DFT results

Calculations on hexagonal GaRhMg2 (No. 194) with r2SCAN yield a 11 component of the elastic stiffness tensor in Voigt notation of 165 GPa, a 12 component of the elastic stiffness tensor in Voigt notation of 91.9 GPa, a 13 component of the elastic stiffness tensor in Voigt notation of 57.4 GPa, a 33 component of the elastic stiffness tensor in Voigt notation of 101 GPa and a 44 component of the elastic stiffness tensor in Voigt notation of 37.1 GPa.

Calculations on monoclinic GaAgGe2Se6 (No. 9) with r²SCAN+rVV10 yield a 11 component of the elastic stiffness tensor in Voigt notation of 42.7 GPa, a 12 component of the elastic stiffness tensor in Voigt notation of 22.6 GPa, a 13 component of the elastic stiffness tensor in Voigt notation of 11.8 GPa, a 22 component of the elastic stiffness tensor in Voigt notation of 58.7 GPa, a 23 component of the elastic stiffness tensor in Voigt notation of 15.9 GPa and a 33 component of the elastic stiffness tensor in Voigt notation of 59.5 GPa.

Calculations on rhombohedral FeCuBi2O6 (No. 146) with r²SCAN+U yield a 11 component of the elastic stiffness tensor in Voigt notation of 233 GPa, a 12 component of the elastic stiffness tensor in Voigt notation of 121 GPa, a 13 component of the elastic stiffness tensor in Voigt notation of 62.9 GPa, a 33 component of the elastic stiffness tensor in Voigt notation of 166 GPa, a 44 component of the elastic stiffness tensor in Voigt notation of 56.2 GPa and a 14 component of the elastic stiffness tensor in Voigt notation of 13.4 GPa.

Calculations on monoclinic Bi2NbZr8 (No. 12) with r2SCAN yield a 11 component of the elastic stiffness tensor in Voigt notation of 137 GPa, a 12 component of the elastic stiffness tensor in Voigt notation of 69.7 GPa, a 13 component of the elastic stiffness tensor in Voigt notation of 72.6 GPa, a 22 component of the elastic stiffness tensor in Voigt notation of 162 GPa, a 23 component of the elastic stiffness tensor in Voigt notation of 62.5 GPa and a 33 component of the elastic stiffness tensor in Voigt notation of 182 GPa.

With r2SCAN, we obtain for rhombohedral Zn8VHf3 (No. 160) a 11 component of the elastic stiffness tensor in Voigt notation of 222 GPa, a 12 component of the elastic stiffness tensor in Voigt notation of 74.6 GPa, a 13 component of the elastic stiffness tensor in Voigt notation of 71.0 GPa, a 33 component of the elastic stiffness tensor in Voigt notation of 226 GPa, a 44 component of the elastic stiffness tensor in Voigt notation of 75.7 GPa and a 14 component of the elastic stiffness tensor in Voigt notation of -2.2 GPa.

With r2SCAN, we obtain for Zr6NiRu5 (Immm) a 44 component of the elastic stiffness tensor in Voigt notation of 67.3 GPa, a 55 component of the elastic stiffness tensor in Voigt notation of 87.0 GPa and a 66 component of the elastic stiffness tensor in Voigt notation of 65.1 GPa.

Calculations on orthorhombic SnZrTe4 (No. 36) with r²SCAN+rVV10 yield a 11 component of the elastic stiffness tensor in Voigt notation of 81.2 GPa, a 12 component of the elastic stiffness tensor in Voigt notation of 13.9 GPa, a 13 component of the elastic stiffness tensor in Voigt notation of 13.2 GPa, a 22 component of the elastic stiffness tensor in Voigt notation of 27.8 GPa, a 23 component of the elastic stiffness tensor in Voigt notation of 13.7 GPa and a 33 component of the elastic stiffness tensor in Voigt notation of 62.2 GPa.

Calculations on Ba5Bi3 (P63/mcm) with r²SCAN+rVV10 yield a 11 component of the elastic stiffness tensor in Voigt notation of 63.6 GPa, a 12 component of the elastic stiffness tensor in Voigt notation of 18.6 GPa, a 13 component of the elastic stiffness tensor in Voigt notation of 13.7 GPa, a 33 component of the elastic stiffness tensor in Voigt notation of 33.4 GPa and a 44 component of the elastic stiffness tensor in Voigt notation of 11.8 GPa.

With r2SCAN, we obtain for triclinic SrLiP3O9 (No. 2) a 11 component of the elastic stiffness tensor in Voigt notation of 171 GPa, a 12 component of the elastic stiffness tensor in Voigt notation of 34.6 GPa, a 13 component of the elastic stiffness tensor in Voigt notation of 25.4 GPa, a 22 component of the elastic stiffness tensor in Voigt notation of 109 GPa, a 23 component of the elastic stiffness tensor in Voigt notation of 18.7 GPa and a 33 component of the elastic stiffness tensor in Voigt notation of 67.8 GPa.

With r²SCAN+rVV10, we obtain for monoclinic Ru2Te3Se (No. 6) a 44 component of the elastic stiffness tensor in Voigt notation of 55.3 GPa, a 55 component of the elastic stiffness tensor in Voigt notation of 24.4 GPa, a 66 component of the elastic stiffness tensor in Voigt notation of 22.4 GPa, a 15 component of the elastic stiffness tensor in Voigt notation of -3.9 GPa, a 25 component of the elastic stiffness tensor in Voigt notation of 11.4 GPa and a 35 component of the elastic stiffness tensor in Voigt notation of -13.2 GPa.

Calculations on monoclinic VKCsS3 (No. 12) with r²SCAN+rVV10 yield a 46 component of the elastic stiffness tensor in Voigt notation of -1.1 GPa.

With r2SCAN, we obtain for Zr2ZnGa2 (Fdd2) a 44 component of the elastic stiffness tensor in Voigt notation of 77.5 GPa, a 55 component of the elastic stiffness tensor in Voigt notation of 82.6 GPa and a 66 component of the elastic stiffness tensor in Voigt notation of 75.7 GPa.

With r2SCAN, we obtain for tetragonal Ru2MnNb (No. 123) a 11 component of the elastic stiffness tensor in Voigt notation of 366 GPa, a 12 component of the elastic stiffness tensor in Voigt notation of 132 GPa, a 13 component of the elastic stiffness tensor in Voigt notation of 178 GPa, a 33 component of the elastic stiffness tensor in Voigt notation of 353 GPa, a 44 component of the elastic stiffness tensor in Voigt notation of 131 GPa and a 66 component of the elastic stiffness tensor in Voigt notation of 107 GPa.

Calculations on monoclinic GdNa3Br6 (No. 14) with r²SCAN+rVV10 yield a 46 component of the elastic stiffness tensor in Voigt notation of -0.2 GPa.

Calculations on hexagonal SnPtDy (No. 189) with r2SCAN yield a 11 component of the elastic stiffness tensor in Voigt notation of 205 GPa, a 12 component of the elastic stiffness tensor in Voigt notation of 77.9 GPa, a 13 component of the elastic stiffness tensor in Voigt notation of 90.3 GPa, a 33 component of the elastic stiffness tensor in Voigt notation of 169 GPa and a 44 component of the elastic stiffness tensor in Voigt notation of 67.4 GPa.

With r²SCAN+rVV10, we obtain for Ba6BiTe2I3 (C2/m) a 44 component of the elastic stiffness tensor in Voigt notation of 24.5 GPa, a 55 component of the elastic stiffness tensor in Voigt notation of 24.3 GPa, a 66 component of the elastic stiffness tensor in Voigt notation of 16.8 GPa, a 15 component of the elastic stiffness tensor in Voigt notation of -11.8 GPa, a 25 component of the elastic stiffness tensor in Voigt notation of 11.9 GPa and a 35 component of the elastic stiffness tensor in Voigt notation of 0.2 GPa.